## La₇ZnCl₁₂ [R3̄, #148]
r2SCAN+rVV10 results
mean Bader charge (La): 1.60 e
mean Bader charge (Zn): -1.88 e
mean Bader charge (Cl): -0.78 e

## Y₃Co₂Ga₃ [Cmcm, #63]
r2SCAN results
mean Bader charge (Y): 1.56 e
mean Bader charge (Co): -0.81 e
mean Bader charge (Ga): -1.02 e

## Mo₂Ni₆Rh [C2/m, #12]
r2SCAN results
mean Bader charge (Mo): 0.82 e
mean Bader charge (Ni): -0.18 e
mean Bader charge (Rh): -0.56 e

## MnPd4Al5 [P4/mmm]
r2SCAN results
mean Bader charge (Mn): -0.46 e
mean Bader charge (Pd): -1.82 e
mean Bader charge (Al): 1.55 e

## CsCdVO4 [P21]
r2SCAN results
mean Bader charge (Cs): 0.89 e
mean Bader charge (Cd): 1.34 e
mean Bader charge (V): 2.25 e
mean Bader charge (O): -1.12 e

## Co₄Pd₃ [I4/mmm, #139]
r2SCAN results
mean Bader charge (Co): 0.20 e
mean Bader charge (Pd): -0.26 e

## SrCa₂WO₆ [R3̄, #148]
r2SCAN results
mean Bader charge (Sr): 1.61 e
mean Bader charge (Ca): 1.60 e
mean Bader charge (W): 3.16 e
mean Bader charge (O): -1.33 e

## Ba₄RuIr₂O₁₀ [Cmc2₁, #36]
r2SCAN results
mean Bader charge (Ba): 1.61 e
mean Bader charge (Ru): 1.87 e
mean Bader charge (Ir): 1.57 e
mean Bader charge (O): -1.14 e